[DFT (LDA)] GeO3Ti (R-3), isolated sheet, number of layers: 2: orientationally averaged effective hole mass (harmonic average) = 0.610 m_e
[DFT-PBE] ordered K0.5Na0.5LaSn2O6 (Pmm2) (remark: doubtful): orientationally averaged effective hole mass (harmonic average) = 2.080 m_e
[DFT-PBEsol] Ag4O3S5Si2Zn2 (P1): orientationally averaged effective hole mass (harmonic average) = 1.209 m_e, ΔE_mix vs. Pc Ag2ZnSiO4 and Pc Ag2ZnSiS4 = 6.315 meV atom⁻¹
[DFT-r2SCAN] ordered Al0.5In0.25Ga0.25N (Cm): orientationally averaged effective hole mass (harmonic average) = 0.619 m_e, highest Γ-point phonon frequency of the simulation cell = 727.2 cm-1, ΔE_mix vs. Cm In3GaN4 and Cm Al3GaN4 = 53.51 meV atom⁻¹
[DFT-PBEsol] In2N6Sc3Y (C2/m): orientationally averaged effective hole mass (harmonic average) = 0.502 m_e, polycrystalline shear modulus in the Voigt-Reuss-Hill approximation = 120.2 GPa, isotropic Young's modulus in the Voigt–Reuss–Hill (VRH) scheme = 297.9 GPa
[PBE+D3(BJ)] ordered In0.5Ga0.5S (P-3m1), isolated sheet, number of layers: 2: orientationally averaged effective hole mass (harmonic average) = 5.009 m_e
[DFT-PBE] ordered Al1.75In0.25NP (Cm) (remark: doubtful): orientationally averaged effective hole mass (harmonic average) = 0.446 m_e
[DFT (LDA)] ordered In0.25Ga0.5Al0.25Sb (Cm) (remark: doubtful: the gap is so narrow that the bands may be inverted): orientationally averaged effective hole mass (harmonic average) = 0.049 m_e
[rev-vdW-DF2] Pt2S2Se4Sn (C2): orientationally averaged effective hole mass (harmonic average) = 0.453 m_e
[PBEsol+D3(BJ)] AlCdInTe4 (I-4): orientationally averaged effective hole mass (harmonic average) = 0.207 m_e, ΔE_mix vs. I-4 CdIn2Te4 and I-4 CdAl2Te4 = -5.041 meV atom⁻¹
[PBEsol+U] ordered Na0.25Li0.75CuO (Imm2): orientationally averaged effective hole mass (harmonic average) = 2.856 m_e
[DFT-PBE] GeHf3O16Si2Sn2 (Pmm2): orientationally averaged effective hole mass (harmonic average) = 1.716 m_e
[DFT-r2SCAN] GaSe (gallium monoselenide) (C2/m): orientationally averaged effective hole mass (harmonic average) = 0.321 m_e [observed: GaSe (phase not stated): hole mass = 0.5 m_e (density-of-states, approximate value, p-type, Hall constant)]
[AM05] CdZnSnGeO6 (R3): orientationally averaged effective hole mass (harmonic average) = 3.237 m_e
[DFT-PBE] BiNaSeTe (R3m) (remark: doubtful): orientationally averaged effective hole mass (harmonic average) = 0.578 m_e
[DFT-PBE] Ga2SSeTe (Cc): orientationally averaged effective hole mass (harmonic average) = 0.338 m_e, ΔE_mix vs. Cc Ga2S2Se and Cc Ga2Te2Se = 23.92 meV atom⁻¹
[DFT-PBE] ordered Na3.5Li0.5B2O5 (P1) (remark: doubtful): orientationally averaged effective hole mass (harmonic average) = 6.719 m_e
[DFT-r2SCAN] TlInS2 (I222): orientationally averaged effective hole mass (harmonic average) = 0.554 m_e
[DFT-PBE] ordered ZrGe0.5Si1.5N4 (Pm) (remark: doubtful): orientationally averaged effective hole mass (harmonic average) = 1.556 m_e
[DFT-PBEsol] ordered Sc0.5In0.5N (P2/m) (remark: doubtful): orientationally averaged effective hole mass (harmonic average) = 0.610 m_e
[r2SCAN+rVV10] O12Si3Sn2Ti (P2) (remark: doubtful): orientationally averaged effective hole mass (harmonic average) = 2.937 m_e
[GLLB-SC] Cd4Mg3ZnSe3Te5 (Pm): orientationally averaged effective hole mass (harmonic average) = 0.390 m_e
[DFT-r2SCAN] CdI2-type stannic selenide: orientationally averaged effective hole mass (harmonic average) = 0.522 m_e
[SCAN] GeN4Sn2 (P21/m) (remark: doubtful): orientationally averaged effective hole mass (harmonic average) = 4.509 m_e